Calculated properties

According to LAK, ordered Ga0.5Al0.5Sb0.5P0.5 (space group P3m1) (remark: doubtful: it includes the strain energy of another functional's geometry) has a formation energy referenced to the P3m1 phases of GaAlP2 and GaAlSb2 of 141.1 meV atom⁻¹.